First-principles data

- α-SnO in P4/nmm, interstitial Mn, with the pure elements as reservoirs: r²SCAN+rVV10 with HSE06 band edges (remark: an unsure finite-size correction; a lower state may be missing; not checked against measurements) formation energy with Fermi level in mid gap 1.72 eV, most stable charge with Fermi level in mid gap 1 e